Simulation summary

When a freestanding rutile-type TiO2 (P42/mnm) nanosheet with (101) faces and a thickness of 6 cation layers (2×1 cell of area 50 Å², 2 O on each side replaced one-for-one with NH) is calculated with r²SCAN+rVV10 (remark: not checked against measurements), the tensile surface stress along the 9.17 Å in-plane lattice vector (compression negative) is -3.38 N/m, the surface stress σ_s perpendicular to the 9.17 Å cell vector (negative if compressive) is 0.42 N/m and the abs. shear surface stress (along the 9.17 Å cell axis) is 0.19 N/m.